Q: What does RPBE give for Cl substituting for Al at the Σ5 (310)[001] symmetric tilt grain boundary in CsCl-type RhAl (one solute atom per 0.84 nm²) (remark: not checked against measurements; the solute relaxes over 1 Å off that site)?
A: The solute segregation energy to the energetically preferred site from a substitutional site in bulk RhAl (negative if bound) is -1.90 eV.